First-principles data

Within hybrid DFT (HSE06), Ca2In2O5 (space group Pnma, #62) is found to have a calculated band gap of 2.7 eV.

Within DFT (r2SCAN), As3Hf3Te (space group I-43m, #217) is found to have a total magnetic moment per atom of 0.0 μ_B/atom.

Ba8O15Pb4 (space group P4mm, #99) (spin-restricted) was studied in hybrid DFT (HSE06), where its calculated band gap equals 0.5 eV.

the Ni13Pd2 (11-2) surface (space group P-1, #2) was studied in DFT (r2SCAN), where its specific surface energy equals 2.0 J/m².

Within a learned potential (on structures that it relaxed and DFT didn't), BiGaMg2O6 (space group R3, #146) (ion: Cu, by: interstitial, directions: 1) is found to have a MLFF-predicted migration energy E_m of Cu_i along the easiest route of 1.20 eV.

the Cs2Ge2Pt (010) surface (space group P-1, #2) was studied in r2SCAN+rVV10, where its work function φ equals 1.5 eV.

FeSi-type GeRu was studied in DFT (r2SCAN), where its volume per atom equals 14 Å^3/atom.

GeHfPt (space group P6_3mc, #186) was studied in r2SCANh, where its calculated lowest direct bandgap equals 1.09 eV, its calculated band gap in the presence of spin-orbit coupling equals 0.80 eV, its density equals 13.09 g/cc and its energy above the convex hull of competing phases equals 46 meV atom⁻¹.

Within DFT (r2SCAN), the MgNi7O16Sn4 (11-23) surface (space group R-3m, #166) is found to have a specific surface energy of 1.6 J/m².

Within DFT (r2SCAN), the Ruddlesden–Popper O7Sr3Ti2 (001) surface (space group I4/mmm, #139) is found to have an ionization potential of 4.0 eV.

Within DFT (r2SCAN), GaIn2N3 (space group Pna2_1, #33) is found to have a hydrogenic donor ionization energy E_D of 6.9 meV, a hydrogenic donor radius of 84.3 angstrom and a static dielectric constant for point-charge screening of 12.5.

the N10Si3Sn2Zn5 (310) surface (space group I-4, #82) was studied in r2SCAN+rVV10, where its specific surface energy equals 2.2 J/m².

Within r2SCAN+rVV10, wurtzite BeS is found to have an E_f of -1.2 eV per atom. Experiment gives BeS (F-43m) a formation enthalpy of -233.9 kJ/mol, or -1.212 eV/atom (298 K).

Au2GaNi2RhZn3 (space group I4mm, #107) was studied in DFT (r2SCAN), where its calculated band gap equals 0.0 eV.

pyrite-type NiP2 (temperature: 1600) was studied in PET-MAD, by classical dynamics, where its mean α_L (300–1600 K) from uMLIP molecular dynamics equals 10.4 ppm/K.

Within RPBE, the (10-1) surface of Bi4As3Se (space group Pm) is found to have a specific surface energy of 0.1 J/m².

Li2O4W (space group I-4, #82) was studied in DFT (r2SCAN), where its elastic shear modulus equals 23 GPa and its Young's modulus (Y) equals 57 GPa.

Within DFT (r2SCAN), Pd5Tl3 (space group C2/c, #15) is found to have a volume per atom of 18 Å^3/atom.

PdTa6Te (space group Cmcm, #63) was studied in DFT (r2SCAN), where its B_0 equals 141 GPa.

Within r2SCAN+rVV10, D0a NbPt3 is found to have a total magnetic moment per atom of 0.0 μ_B/atom.

the wurtz-stannite Ag2CdGeS4 (120) surface was studied in DFT (r2SCAN) (remark: perhaps lowered by a distortion), where its specific surface energy equals 0.2 J/m².

Co2Ga4Ni5Sb4 (space group C2/m, #12) was studied in r2SCAN+rVV10, where its max. atomic moment equals 0.72 Bohr magnetons, its spontaneous magnetization equals 0.00 T, its modulus of the electron spin polarization P(E_F) equals 0.00 % and its energetic preference for ferromagnetism over the lowest-lying alternative ordering equals -10 meV per magnetic atom.

CGaS2Zr2 (space group P-3m1, #164) was studied in DFT (r2SCAN), where its B_0 equals 77 GPa.

Within the study of adsorption in HSE06+D4 (starting from r2SCAN's structures), the Ge2LiPSZr2 (001) surface (space group P4/nmm, #129) is found to have a hydrogen adsorption energy E_ads at the HSE06-D4 level of 1.06 eV, an adsorption energy E_ads of CO calculated using HSE06 with the D4 dispersion correction of -0.57 eV and a ΔΔE_ads(H − CO) with the D4-corrected HSE06 hybrid functional of 1.64 eV.

AcSn3 (space group Pm-3m) was studied in DFT (r2SCAN), where its total magnetic moment per atom equals 0.0 μ_B/atom.

O11S2V2 (space group P2_1/c, #14) was studied in DFT (r2SCAN), where its B_0 equals 45 GPa.

I32InK24Mg3 (space group Fm-3m, #225) was studied in hybrid DFT (HSE06), where its calculated band gap equals 1.1 eV.

chalcopyrite AgInS2 (space group I-42d, #122) was studied in r2SCAN+rVV10, where its density equals 4.91 g/cc and its cohesive energy E_c equals 3.53 eV per atom. When it is measured, the density is 5 g/cm³ (chalcopyrite, X-ray).

the FeLiMnO4 (001) surface (space group P4_122, #91) (slab: large) was studied in the study of adsorption in HSE06 (starting from r2SCAN's structures), where its OH adsorption energy (HSE06) equals 0.82 eV.

GaCl (space group Cmcm) was studied in optB86b-vdW, where its total magnetic moment per atom equals 0.0 μ_B/atom.

Within DFT (r2SCAN), the Mo2Pt3Re (001) surface (space group Pmma, #51) (slab: large) is found to have a ΔE_ads(H2O) at the r²SCAN level of -0.41 eV, a ΔE_ads(NH3) at the r²SCAN level of -0.88 eV and an adsorption energy of H2O relative to that of NH3 at the r²SCAN level of 0.47 eV.

Al2CaGeO6 (space group P-1, #2) was studied in DFT (r2SCAN), where its E_f equals -2.9 eV per atom.